| Crystal | Symmetry | Case | Method | ²⁷Al nuclear quadrupole coupling constant (NQCC) [MHz] | Local spin population from Voronoi analysis [electrons] |
|---|---|---|---|---|---|
| wurtzite AlN | P63mc | S on N's site next to a vacancy of N, charge -1, spin 1/2, about C1 symmetry, nucleus: Al with 3 N at 1.93 to 1.95 Å, 2.91 Å from the atom with the most spin | DD-PBE0 on HSE06 geometries | -5.53 | 0.146 |